DFT results

Q: What does LDA give for ZnSiO3 (space group R3c)?
A: The hole mass (harmonic mean over directions) is 1.990 m_e.

Q: What does WC give for Fe2Co4AlGa (space group P4/mmm) (1 + 1 superlattice)?
A: The net moment is 1.24 μB per atom.

Task: estimate the WC result for FePdNi$_2$ (space group P4/mmm, #123).
Answer: density of states within about 0.4 eV of the Fermi level 0.909 states/eV per atom, spin polarisation near the Fermi level -59.72 % and largest spin moment on one atom 2.995 μB

Q: What does PBEsol give for HfTiO (space group P2/c, #13) ((2,2) superlattice)?
A: The volume is 13.5 Å³ per atom.

Q: What does HSE06 give for MgGeSbAs (space group I2$_1$2$_1$2$_1$, #24) ((1,1) superlattice)?
A: The calculated band gap is 0.97 eV.

Task: estimate the LDA result for SrCaMgH$_6$ (space group P3m1, #156) ((1,1) superlattice).
Answer: energy of formation -0.58 eV per atom

Task: estimate the HSE06 result for V$_3$Cr$_3$Sn$_2$ (space group R32, #155) ((1,1) superlattice).
Answer: density of states within about 0.4 eV of the Fermi level 0.455 states/eV per atom

Task: estimate the PBEsol result for CaLaTeSe (space group P4mm, #99) ((2,2) superlattice).
Answer: volume 29.3 Å³ per atom